{"compound": "bare RuAl(110)", "system": "surface Ru atom (bonded to H, 6 Al and 4 Ru; level with the adsorbate-free surface's top heavy atom; one of 2 alike) beside intact adsorbed Zr(NMe2)4, coverage 1.00 per nm²", "method": "r²SCAN+rVV10", "r(Ru-H) [Å]": 2.05, "shortest Ru-Al bond distance [Å]": 2.53, "maximum Ru–Al bond length [Å]": 2.64, "minimum Ru–Ru bond length [Å]": 2.97, "longest Ru-Ru bond distance [Å]": 3.02}
{"compound": "NH2-terminated AlN(0001) with NH3 replacing NH2 on one in four of the top Al atoms", "system": "O atom (in C2H3O2, which has no bond to the surface; bonded to C; accepting 2 H bonds from N; one of 2 alike) of reacted acetic acid (split into C2H3O2 (with no bond to the surface) and H (on N)), adsorbed at a surface density of 1.00 × 10¹⁴ per cm²", "method": "HSE06 ΔSCF on r²SCAN+rVV10 geometries", "remark": "its lab check passed, but had no case like this; the slab has an unscreened polarization field; the slab's own field lowers the top's lines by roughly 0.55 eV against the substrate's; other products may be lower", "O 1s core-electron binding energy (CEBE) from the adsorbate-free substrate's vacuum level on a scale anchored to one measured line [eV]": 534.49}
{"compound": "HCl adsorbed on the Si-terminated Mo5Si3(110) surface", "method": "r²SCAN+rVV10//rev-vdW-DF2", "remark": "the same calculation in rev-vdW-DF2 missed its lab check on binding energies", "G_ads (harmonic), 10 Pa, 200 °C [eV]": 0.71, "G_ads (harmonic), 10 Pa, 300 °C [eV]": 0.90, "G_ads (harmonic), 10 Pa, 400 °C [eV]": 1.09}
{"compound": "perovskite SrTiO3 with 2 Sr replaced by La and 2 Ti by Sc in a supercell of 8 formula units", "system": "one quasi-random cell, stress-free, space group Cc, pseudocubic axes a ≤ b ≤ c, single domain at 0 K and fixed strain", "method": "GGA-PBEsol", "remark": "the same calculation in r2SCAN+rVV10 missed its lab check; the cell is polar, so this may be a frozen ferroelectric's response; its symmetry isn't settled; omits the quantum motion that keeps real SrTiO3 non-polar", "min. principal dielectric constant (static)": 64.9, "second-largest principal static dielectric constant": 66.4, "largest eigenvalue of the static dielectric tensor": 76.8}
{"compound": "Sb single atom on suspended monolayer h-BN containing a four-atom vacancy cluster (B + 3 nearest neighbours)", "method": "HSE06+rVV10 on r²SCAN+rVV10 geometries", "remark": "the same calculation in r2SCAN+rVV10 missed its lab check", "depth of the deepest binding site below the free-atom energy (positive if bound) [eV]": 1.85, "energy at the penetration transition state, referenced to the free atom [eV]": 0.74, "ΔE at the most stable site, relative to an adatom on the defect-free sheet [eV]": -1.67, "ETS for penetration vs. adatom on the pristine sheet [eV]": 0.92}
{"compound": "solid Hf(C9H18NO)3(NMe2) (C9H18NO has SMILES CC(C)(C)N=C([O-])C(C)(C)C)", "system": "molecular crystal, space group P21/c, 4 formula units per primitive cell, hypothetical packing copied from the Zr analogue, an ordered model of a disordered crystal", "method": "rev-vdW-DF2", "average Hf-O bond distance [Å]": 2.084, "average Hf-N bond distance [Å]": 2.220, "shortest intermolecular d(H···H) [Å]": 2.18, "shortest intermolecular d(C···H) [Å]": 2.81, "shortest intermolecular d(C···C) [Å]": 3.54}
{"compound": "amorphous InGaZnO4 slab with an areal density of 6.9 OH per nm²", "system": "etch step *Ga + *OH + HF(g) + NH3(g) → *Ga-F + H2O(g) + NH3(g) (HF turning OH into H2O, with NH3 as the proton's relay, with its F going to Ga), surface unit cell of 1.16 nm²", "method": "r²SCAN+rVV10", "remark": "one patch of a glass that a learned potential made; the saddle covers only a later part of the step; the surface is metastable, as it has a lower form", "lower limit of the imaginary vibrational frequency at the transition state [cm^-1]": 170}
{"compound": "Si(100)-(2×1) with H-Si-Si-H surface dimers (one H per dimer atom)", "system": "Si2Cl6 adsorbed, at a gas pressure of 10 Pa, in a 1.18 nm² simulation cell", "method": "transition-state theory on optB88-vdW//r²SCAN+rVV10", "remark": "not checked against measurements", "lg θeq for molecular adsorption at 250 °C, with no reactions considered": -7.9}
{"compound": "amorphous oxide with a metal composition of In:Ga:Zn = 1:3:6", "system": "O atom (neighbours Zn at 1.82 Å (which has 4 O), Zn at 1.89 Å (4 O), Zn at 1.91 Å (4 O); 2.63 Å from the defect) at an O vacancy (charge +2; the missing O was bonded to 1 Ga and 2 Zn; nearest metals Zn at 1.9 Å, Ga at 2.4 Å, Zn at 2.5 Å, Ga at 2.8 Å and Zn at 3.6 Å)", "method": "r²SCAN with half a core hole", "remark": "such values missed their lab check; a learned potential made the glass", "defect-induced shift of the same atom's O K-edge onset [eV]": -1.35, "centre-of-gravity shift of the O K-edge absorption spectrum with respect to the same atom in the defect-free cell [eV]": 0.08}
{"compound": "the aqueous reaction H2O2 + Si(OH)3(SiH3) → Si(OH)3(OOH) + SiH4", "system": "undissociated molecules at 1 mol/L in pure water, no explicit solvent", "method": "ωB97M-V/SMD//B3LYP-D4", "remark": "checked against only a few measurements", "ΔrG(25 °C) [kJ/mol]": -105.8, "electronic reaction energy [kJ/mol]": -100.7}
{"compound": "amorphous oxide with a metal composition of In:Ga:Zn = 1:1:4", "system": "O atom (bonded to 4 Zn at 1.93 to 1.98 Å), pristine, quenched model 2", "method": "r²SCAN", "remark": "such values missed their lab check; a learned potential made the glass", "¹⁷O quadrupole coupling constant (C_Q) [MHz]": -2.29, "η (EFG)": 0.70}
{"compound": "tetragonal (P42/nmc) HfO2 with La on 12.5% of the cation sites and compensating vacancies on 3.12% of the O sites, with the dopants clustered on neighbouring sites", "system": "Hf28La4O62 periodic cell, no epitaxial constraint, relaxed lattice", "method": "r²SCAN+rVV10", "remark": "the tetragonal cell is distorted, and is tetragonal only on average", "mean net Bader charge of La [e]": 2.15, "mean net Bader charge of Hf [e]": 2.72, "mean net Bader charge of O [e]": -1.37}
{"compound": "tetrahydrofuran adsorbed on hydroxylated α-Al2O3(0001), with 15.3 bridging OH per nm²", "system": "non-dissociative adsorption, θ = 0.73 nm⁻²", "method": "HSE06-D3//r²SCAN+rVV10", "remark": "not checked against measurements", "binding energy to the surface (negative if bound) [eV]": -0.70}
{"compound": "amorphous SiO2 slab with an areal density of 4.1 OH per nm²", "system": "etch step (*O)3Si(OH) + HF(g) → (*O)2SiF(OH) + *OH (HF breaking the Si-O back bond), 1.45 nm² cell, Si site starting with 1.59, 1.61, 1.64 and 1.65 Å bonds to O", "method": "ωB97M-V//r²SCAN+rVV10 with a CCSD(T) cluster correction", "remark": "not checked against measurements; one patch of a glass that a learned potential made; one site of one small amorphous model; the surface is metastable, as it has a lower form", "E_ads of the reactant prior to reaction (more negative = stronger binding) [eV]": -0.60, "ΔE_rxn (separated reactants → product) [eV]": -0.11}
{"compound": "cubic PtAl", "space_group": "P2_13", "system": "V_Pt-V_Al divacancy", "method": "RPBE", "remark": "the same calculation in r2SCAN missed its lab check on diffusion in compounds; a lower path may exist", "migration energy ΔEm [eV]": 1.06, "sum of defect formation energy and migration barrier, stoichiometric crystal at 300 °C [eV]": 3.65}
{"compound": "gas-phase electron-impact dissociative ionization e + ScCl3(CO) → ScCl3⁺ + CO + 2e", "method": "CCSD(T)//ωB97X-D3(BJ)", "remark": "not checked against measurements", "reaction threshold energy from thermochemistry at 0 K [eV]": 11.79}